Simulation summary

Q: What does DFT-HSE06 give for Si on P's site in zinc-blende InP (F-43m) (charge 0, spin 1/2, about Cs symmetry) (remark: sensitive to the k-mesh)?
A: The net spin magnetization summed over all In sites is 0.14 electrons, the net spin magnetization summed over all P sites is 0.58 electrons and the net spin magnetization summed over all Si sites is 0.28 electrons.

Task: estimate the PBEsol on HSE06 geometries result for substitutional Sn on the In site paired with the O self-interstitial in bixbyite indium(III) oxide (q = 0, S = 1/2, 6-fold coordinated In site with a mean O–In distance of 2.19 Å, approximate C1 symmetry) (remark: this charge is never the stable one).
Answer: net spin magnetization summed over all In sites 0.00 electrons, net spin magnetization summed over all O sites 1.00 electrons and net spin magnetization summed over all Sn sites -0.01 electrons